crystal & space group & system & theory & result \\
\hline
InGa$_2$AsSb$_2$ & I$\bar{4}$m2, tetragonal & - & PBEsol & B$_0$ 52 GPa \\
W$_3$MoGeSi$_7$ & Pm, monoclinic & - & r2SCAN & formation energy per atom -0.28 eV atom⁻¹ \\
indium(II) chloride (InCl$_2$) & Pnna, orthorhombic & - & PBEsol & calculated E$_{gap}$ 2.47 eV \\
Zn10SSe8Te & Cm & -2% biaxial strain in the (001) plane & PBEsol & strain energy per atom 7.198 meV atom⁻¹; mean in-plane normal stress in the tension-positive convention -2.454 GPa \\